First-principles data

With revPBE+D3(BJ), we obtain for Si₂CGe (Cm) a mean density of states in a window of roughly ±0.2 eV centred on EF of 0.114 states/eV per atom. With SCAN, we obtain for ZnSb₄ (P2₁/c) (cell parameters taken from CdSb₄) (remark: doubtful) a mean density of states in a window of roughly ±0.2 eV centred on EF of 0.059 states/eV per atom. Calculations on IrNiSi2 (P4mm) with GGA-PBE yield a mean density of states in a window of roughly ±0.2 eV centred on EF of 0.402 states/eV per atom and an average Fermi velocity of 4.371 10⁵ m/s. With LDA, we obtain for MnTe (manganese telluride) (P6₃/mmc) (under +3.38% shear between [0001] and [11-20]) (remark: doubtful) a mean density of states in a window of roughly ±0.2 eV centred on EF of 0.526 states/eV per atom. Calculations on Nb2WMo2 (I4/mmm) (-4.5% uniaxial strain along [100], other dimensions held) with GGA-PBEsol yield a mean density of states in a window of roughly ±0.2 eV centred on EF of 0.512 states/eV per atom. Calculations on IrTa₂ZrSi₄ (Pm) with GGA-PBEsol yield a mean density of states in a window of roughly ±0.2 eV centred on EF of 0.490 states/eV per atom. With GGA-PBEsol, we obtain for NiCo₂Si₆ (P-3m1) a mean density of states in a window of roughly ±0.2 eV centred on EF of 0.236 states/eV per atom. With rev-vdW-DF2, we obtain for MoN (P63/mmc) a mean density of states in a window of roughly ±0.2 eV centred on EF of 0.388 states/eV per atom. With WC, we obtain for IrMo (P-6m2) a mean density of states in a window of roughly ±0.2 eV centred on EF of 0.779 states/eV per atom and an average Fermi velocity of 5.750 10⁵ m/s. Calculations on PrO2 (Fm-3m) with LAK yield a mean density of states in a window of roughly ±0.2 eV centred on EF of 1.869 states/eV per atom and an average Fermi velocity of 1.735 10⁵ m/s. Calculations on Mo₃W (Pmma) with GGA-PBEsol yield a mean density of states in a window of roughly ±0.2 eV centred on EF of 0.581 states/eV per atom. With r²SCAN, we obtain for SiGe (P6₃/mmc) a mean density of states in a window of roughly ±0.2 eV centred on EF of 0.336 states/eV per atom, an average Fermi velocity of 11.83 10⁵ m/s and a total energy with respect to the P3m1 structure of 439.5 meV/atom. Calculations on W (Im-3m) with WC yield a mean density of states in a window of roughly ±0.2 eV centred on EF of 0.467 states/eV per atom and an average Fermi velocity of 8.258 10⁵ m/s. Calculations on InGaBi2 (P4/mmm) (+4.5% biaxial strain in the (001) plane) with WC yield a mean density of states in a window of roughly ±0.2 eV centred on EF of 0.552 states/eV per atom. Calculations on CaIn2 (P63/mmc) (-2.4% biaxial strain in the (0001) plane) with revTPSS yield a mean density of states in a window of roughly ±0.2 eV centred on EF of 0.156 states/eV per atom. Calculations on breithauptite (nickel antimonide) (P6₃/mmc) (biaxial ε∥ = -1.5%, (0001) plane) with GGA-PBE yield a mean density of states in a window of roughly ±0.2 eV centred on EF of 0.518 states/eV per atom, an average Fermi velocity of 6.664 10⁵ m/s, a strain energy of 4.798 meV/atom and an avg. in-plane stress (+ = tension) of -3.166 GPa. Calculations on a nanosheet of NiMnSSe with GGA-PBEsol yield a mean density of states in a window of roughly ±0.2 eV centred on EF of 0.500 states/eV per atom. Calculations on NbTa₂Si₆ (C222) (-1.2% [010] uniaxial strain) with GGA-PBE yield a mean density of states in a window of roughly ±0.2 eV centred on EF of 0.346 states/eV per atom, a strain energy of 2.262 meV/atom and a uniaxial stress (+ tensile, − compressive) of -4.220 GPa. Calculations on Co₆TaTi (P4/mmm) (biaxial ε∥ = +1.5%, (100) plane) with WC yield a mean density of states in a window of roughly ±0.2 eV centred on EF of 1.159 states/eV per atom, a spin polarization near the Fermi level of -58.18 % and a maximum local spin moment of 1.045 Bohr magnetons. With GGA-PBE, we obtain for Ni3Pd (Fm-3m) (at 5 GPa) a mean density of states in a window of roughly ±0.2 eV centred on EF of 1.522 states/eV per atom, an average Fermi velocity of 2.476 10⁵ m/s, a spin polarization near the Fermi level of -62.18 % and a maximum local spin moment of 0.638 Bohr magnetons. Calculations on Zn₃Ta (Pm-3m) with LDA yield a mean density of states in a window of roughly ±0.2 eV centred on EF of 0.292 states/eV per atom, an average Fermi velocity of 6.227 10⁵ m/s, a VRH shear modulus G of 101.9 GPa, an E_VRH of 255.8 GPa, an elastic stiffness coefficient c11 of 268.6 GPa and an elastic stiffness coefficient c12 of 126.4 GPa. With GGA-PBEsol, we obtain for TaTiSiGe (Pmmm) (biaxial ε∥ = -1.5%, (001) plane) (remark: doubtful: the average over energy may be far from the value at the Fermi level itself, and can even change the other way) a mean density of states in a window of roughly ±0.2 eV centred on EF of 0.534 states/eV per atom. With GGA-PBE, we obtain for CaBaNI (Pmm2) (at 1 gigapascals) a mean density of states in a window of roughly ±0.2 eV centred on EF of 0.144 states/eV per atom. Calculations on Nb₂CrCN₂ (Immm) (biaxial ε∥ = +1.2%, (001) plane) with GGA-PBEsol yield a mean density of states in a window of roughly ±0.2 eV centred on EF of 0.509 states/eV per atom, a spin polarization near the Fermi level of 12.46 %, a maximum local spin moment of 1.861 Bohr magnetons, a strain energy of 5.267 meV/atom and an avg. in-plane stress (+ = tension) of 6.950 GPa. With optB88-vdW, we obtain for CuAu-I-type MnPt ((110) plane strained biaxially by +1%, remaining dimensions unchanged) (remark: not the ground state) a mean density of states in a window of roughly ±0.2 eV centred on EF of 0.481 states/eV per atom, an average Fermi velocity of 5.504 10⁵ m/s, a spin polarization near the Fermi level of -33.77 %, a maximum local spin moment of 3.819 Bohr magnetons, a strain energy of 3.371 meV/atom and an avg. in-plane stress (+ = tension) of 3.678 GPa. Measurements on unstrained MnPt (P4/mmm) find an ordered moment of 4.3 μB (for Mn, atomically ordered). With GGA-PBEsol, we obtain for Ru3Pt (Imm2) a mean density of states in a window of roughly ±0.2 eV centred on EF of 1.060 states/eV per atom, an average Fermi velocity of 3.958 10⁵ m/s, a direction-averaged ωp of 6.405 eV and a mean ρ0 × λ over crystal directions of 5.903 10⁻¹⁶ Ω m². Calculations on Zn₂SnPSb (P4mm) with LDA yield a mean density of states in a window of roughly ±0.2 eV centred on EF of 0.351 states/eV per atom. With LAK, we obtain for Hf3Zr2C2N3 (Cm) (+3% biaxial strain in the (100) plane) a mean density of states in a window of roughly ±0.2 eV centred on EF of 0.241 states/eV per atom. With GGA-PBE, we obtain for NiFeO₂ (P4/mmm) (biaxial ε∥ = -1.5%, (001) plane) a mean density of states in a window of roughly ±0.2 eV centred on EF of 0.957 states/eV per atom, an average Fermi velocity of 1.315 10⁵ m/s, a spin polarization near the Fermi level of -91.29 % and a maximum local spin moment of 3.686 Bohr magnetons. With r2SCAN+rVV10, we obtain for Al2Te3 (P-3m1) a mean density of states in a window of roughly ±0.2 eV centred on EF of 0.274 states/eV per atom. With rev-vdW-DF2, we obtain for Cd₄S₂SeTe (Pmm2) (at 3 gigapascals) a mean density of states in a window of roughly ±0.2 eV centred on EF of 0.170 states/eV per atom. With GGA-PBE, we obtain for Nb₃Ti₂CN₄ (Immm) a mean density of states in a window of roughly ±0.2 eV centred on EF of 0.437 states/eV per atom.